Simulation summary

* Co4CuSe8 in F-43m, No. 216: DFT-LDA computed bandgap energy 0.00 eV